Calculated properties

[binary-encounter-Bethe (BEB) theory on G0W0 levels//ωB97X-D3(BJ)] gaseous Zr(SMe)4, name: tetrakis(methanethiolato)zirconium (remark: not checked against measurements): maximum total electron-impact ionization cross section = 34.4 Å², peak position of the electron-impact ionization cross section = 64 eV
[RPBE ΔSCF on r²SCAN+rVV10 geometries] clean Ta(110) surface, In atom (in CH3In; bonded to C, and to 3 Ta of the surface) of reacted InMe3 (split into CH3In (on Ta) and 2 × CH3 (on Ta)), coverage 0.81 per nm² (remark: not checked against measurements; other products may be lower): work-function-corrected In 3d5/2 core-level shift relative to In bonded to 3 C in gaseous InMe3 (adsorbate-free surface Φ added) = -1.97 eV
[r²SCAN+rVV10] glassy As2Se3, one CO2 molecule, at one cell's bottleneck, centred 1.62 Å from the nearest atom of the undisturbed glass, closest contact O to Se 3.04 Å, at the transition state (remark: a learned potential made the glass): QTAIM charge of the molecule = -0.08 e, maximum intramolecular bond distance = 1.172 angstrom, max. glass-atom displacement = 2.43 angstrom, glass deformation energy E_def = 0.55 eV
[r²SCAN ΔSCF on r²SCAN+rVV10 geometries] clean Pt(111) surface, O atom (in CO; bonded to C) of the adsorbed product of the step Ni(CO)4 → Ni(CO)3* + CO*, coverage 0.94 per nm² (remark: its lab check passed, but had no case like this; the program warned about the relaxation's electronic state; the product may have lower forms): BE(O 1s) relative to the Fermi edge with single-line experimental calibration = 530.36 eV
[B3LYP-D4/C-PCM] second transition state in the aqueous oxidation of the Si-Si bond of Si(OH)F-Si on an edge of a ten-atom cage cut from silicon and capped with H, as on a (100) face (a cluster model of silicon) by H2O2 with HCl, 3 further explicit waters, etchant at 1 mol/L, its parts already together, multistep oxidation; at this point: Si-O forms, Si-Si breaks, O-O breaks and 2 H transfers: silicon–silicon separation along the bond to the leaving group = 2.466 angstrom, imaginary frequency (absolute value) = 259 1/cm
[r²SCAN+rVV10] clean MgO(100), etch step CF3I(g) → CF3 (on 2 Mg and 1 O) + I (on 2 Mg), with the surface's Mg-O parted (CF3I breaking its C-I bond), 1.41 nm² cell (remark: charges from the smooth valence density): net Bader charge on the Mg atom involved in the reaction at the transition state = 1.67 e, net Bader charge on the O atom involved in the reaction at the transition state = -1.32 e, net Bader charge on the C atom involved in the reaction at the transition state = 1.92 e, net Bader charge on the I atom involved in the reaction at the transition state = -0.36 e
[r²SCAN on HSE06 geometries] hexagonal boron nitride, B_N–Al_B center, at the measured lattice, charge -1, spin 1/2, about Cs symmetry, nucleus: B with 3 B at 1.62 to 1.82 Å and 1 Al at 1.91 Å, part of the defect and with the most spin: e²qQ/h for ¹¹B = 2.59 MHz, net unpaired spin inside the atomic Voronoi polyhedron = 0.516 electrons
[r²SCAN+rVV10] hydroxylated α-Al2O3(0001) surface with 15.3 bridging OH groups per nm², band of the antisymmetric N-C stretch of CH3 bonded to N (mixed with the bend of OH bonded to two Al; rock of CH3 bonded to N; one mode per cell) at the reacting site after the step O-H* + SiMe2(NMe2)2 → O-SiMe2(NMe2)* + HNMe2, 1.4 nm² cell (remark: the product may have lower forms): contribution of the assigned motion to the band = 43 %
[rev-vdW-DF2] Mg diffusion along the coincidence interface of Cu(111) with two sheets of graphene, matched at 12:13 surface cells, rotated by 16.1°, graphene strained by -1.5% and -1.5% (remark: the same calculation in r2SCAN missed its lab check; an idealized interface): migration energy of the Mg–vacancy pair on Cu sites along [-101] = 0.60 eV, migration energy of the Mg–vacancy pair on Cu sites along [1-21] = 0.60 eV, barrier to magnesium migration by an interstitial or interstitialcy mechanism along [-101] = 0.22 eV, barrier to magnesium migration by an interstitial or interstitialcy mechanism along [1-21] = 0.22 eV
[ωB97M-V//ωB97X-D3(BJ)] the gas-phase ion-pair formation e⁻ + B(NMe2) → B⁻ + NMe2⁺ (rearranged) + e⁻ (remark: not checked against measurements): 0 K thermochemical limit for the reaction = 10.69 eV
[B3LYP-D4/C-PCM] TS2 for the aqueous H2O2 oxidation of the Ga-P bond in the Ga(OH)2(H2O)-PH2 cluster model of GaP, 1 further explicit water, etchant at 1 mol/L, multistep oxidation; at this point: 3 H transfers: distance between the central Ga and the leaving P = 2.368 angstrom, imaginary frequency (absolute value) = 1148 1/cm
[r²SCAN-D4//ωB97X-D3(BJ)] gas-phase dissociation PtCl2(cod) → PtCl(cod) + Cl, cod: 1,5-cyclooctadiene (remark: not checked against measurements): bond dissociation energy D_0 = 3.74 eV